Simulation summary

tantalum zirconium selenide TaZrSe4 in C2/c
functional: SevenNet-0 (machine-learned potential)
remark: doubtful: it includes the strain energy of another functional's geometry
formation energy per atom: -1.0 eV/atom

Fe-Co compound Fe3Co in Cmmm, (010) facet, thickness t = 7.9 Å
functional: PBE
work function Φ: 4.1 eV

D022 titanium trialuminide (100), thickness t = 9.5 Å
functional: PBEsol
surface energy per unit area: 2.0 J m-2

In in P63/mmc, (0001) surface, 8.3 Å film
functional: PET-OMAD-S (machine-learned potential)
surface energy per unit area: 0.4 J m-2
lab value: In (I4/mmm): mean surface energy = 0.63 J/m² (generally measured just below melting point)